compound & space group & system & method & remark & result \\
\hline
Ti₆GaC & R3̄, No. 148 & - & r2SCAN meta-GGA & - & a 7.806 Å; lattice parameter c 7.068 Å \\
Sc₃Pt₂Ga & Immm, No. 71 & - & DFT (PBEsol) & - & DOS within ~0.4 eV of EF 0.564 states/eV per atom \\
L12 NbRu₃ & - & Pt on the Ru site (Pt_Ru), 1 in 24 & r²SCAN+SOC & - & DOS within ~0.4 eV of EF 1.005 states/eV per atom \\
BaSc₂As₂(101) surface & I4/mmm, No. 139 & 4.2 Å film & SCAN+rVV10 & doubtful: it includes the strain energy of another functional's geometry & surface energy per unit area 0.92 J/m2 \\
Rb2CaCl2I2 & I4/mmm & (100) surface, 10.6 Å film & HSE06 hybrid DFT & - & EA 1.49 eV \\
Ba₂GeAs₂ & P2₁/c, No. 14 & Se on the As site (Se_As) (site 2 of 2), 1 in 16 & r2SCAN meta-GGA & - & a 8.780 Å; lattice constant b 9.780 Å; lattice parameter c 7.731 Å; mean shortest interatomic distance from the doping site 2.554 Å; relative change in mean atomic volume 0.112 % \\
Pb₃SnTe₄ & Cmmm, No. 65 & neutral Pb vacancy (V_Pb) (site 2 of 2), 32-atom cell & HSE06 hybrid DFT & - & calculated largest gap near EF 0.856 eV; calculated HOMO-LUMO energy gap ΔEHL 0.000 eV \\
Cd4HgS2Se3 & Cm & neutral Se interstitial, 30-atom cell & HSE06 hybrid DFT & - & calculated largest gap near EF 1.371 eV; calculated HOMO-LUMO energy gap ΔEHL 1.371 eV \\
PdPt₉Al₆ & Cm, No. 8 & close pair & r2SCAN meta-GGA & - & DOS within ~0.4 eV of EF 0.278 states/eV per atom; pair interaction energy (negative = attractive) 0.010 eV \\
CaScSb & I4/mmm, No. 139 & - & mBEEF & doubtful: it includes the strain energy of another functional's geometry & formation energy per atom -0.88 eV per atom \\
HfRhSi & - & (100) film, about 13 Å thick & HSE06 hybrid DFT & - & calculated band gap 0.00 eV \\
layered perovskite Sr₂RuO₄ & I4/mmm, No. 139 & P on the Ru site (P_Ru), 1 in 5 & r2SCAN meta-GGA & doubtful: the average over energy may be far from the value at the Fermi level itself, and can even change the other way & DOS within ~0.4 eV of EF 0.361 states/eV per atom \\
NaMg₇C₁₂ & P1̄, No. 2 & far pair & DFT (PBEsol) & - & calculated HOMO-LUMO energy gap ΔEHL 0.000 eV \\
V2Te & P4/nmm & S substituting for Te, 1 in 8 & r²SCAN+SOC & - & DOS within ~0.4 eV of EF 0.768 states/eV per atom \\
Sr₃Bi₂ & R3̄, No. 148 & Te on the Bi site (Te_Bi), 8.33% Te & r²SCAN+D3(BJ)-ATM & - & net spin magnetization integrated over the cell 0.999 μB; maximum spin magnetic moment on a single atom 0.047 μB \\
Ru₃Rh₂Co₇ & P3m1, No. 156 & - & DFT (PBEsol) & - & DOS within ~0.4 eV of EF 1.179 states/eV per atom; spin polarisation near the Fermi level -9.02 %; maximum spin magnetic moment on a single atom 1.737 μB \\